Simulation summary

With PBEsol, we obtain for LiVCo₂ in #225 a shear modulus G of 91 GPa and a Young's modulus of elasticity of 235 GPa.
With r2SCAN, we obtain for Ca₂RhSi in #26 a ρ of 3.65 g/cm³, an energy relative to competing phases of 65 meV/atom, an E_coh of 4.21 eV atom⁻¹ and a N(EF) of 0.52 per eV per atom.
Calculations on ScMnInBi3 in C2/m with r2SCAN+rVV10 yield a site magnetic moment (max.) of 4.11 Bohr magnetons, a saturation magnetisation μ_0M_s of 0.00 T, an abs(P(EF)) of 0.00 % and an energy gain of the FM state over the most stable alternative spin configuration of -17 meV per magnetic atom.
Calculations on Pd₂PtHg₅Te in #115 with r2SCAN+rVV10 yield an atomic volume of 22 Å3/atom.